How well do first-principles methods describe HfRhSn (P-62m)?

### Lattice constant c
| source | value | notes |
|---|---|---|
| r2SCAN meta-GGA | 4.229 Å | calculated |
| lab | 3.577 Å | Fe2P type |

### Lattice constant a
| source | value | notes |
|---|---|---|
| r2SCAN meta-GGA | 6.806 Å | calculated |
| lab | 7.318 Å | Fe2P type |